DFT results

DFT-PBEsol run on SnGeSi2O8 (space group Pmmm) (remark: doubtful: the cell and its end members may not have kept one structure) finished: mixing enthalpy with respect to Pmmm GeSiO₄ and Pmmm SnSiO₄ = 12.22 meV/atom